Task: estimate the r2SCAN result for O6RuSrTa (No. 149).
Answer: distance to the next valence band of its spin 0.12 eV

Task: estimate the r2SCAN+U result for F8Mn4O (No. 9).
Answer: distance to the next valence band of its spin 0.00 eV

Task: estimate the r2SCAN result for sodium ferrate(IV) (No. 2).
Answer: distance to the next valence band of its spin 0.06 eV

Q: What does r2SCAN+rVV10 give for KSr2USe5 (Immm)?
A: The distance to the next valence band of its spin is 0.37 eV.

Q: What does r2SCAN+rVV10 give for Ba2F2MnTe2 (No. 115)?
A: The distance to the next valence band of its spin is 0.27 eV.

Task: estimate the r2SCAN result for Ca3CeN6Np2 (No. 12).
Answer: distance to the next valence band of its spin 0.03 eV

Q: What does r2SCAN give for MnS (Amm2)?
A: The distance to the next valence band of its spin is 0.36 eV.

Task: estimate the r2SCAN+rVV10 result for Ba2MnP2 (No. 72).
Answer: distance to the next valence band of its spin 0.00 eV

Q: What does r2SCAN+U give for buetschliite-type K2MnO6Se2?
A: The distance to the next valence band of its spin is 0.24 eV.

Q: What does r2SCAN give for Cr2S4Y (No. 74)?
A: The distance to the next valence band of its spin is 0.00 eV.

Q: What does r2SCAN+rVV10 give for FeRb3Se4 (No. 5)?
A: The distance to the next valence band of its spin is 0.26 eV.

Task: estimate the r2SCAN+U+rVV10 result for AgBr4CoRb (No. 11).
Answer: distance to the next valence band of its spin 0.06 eV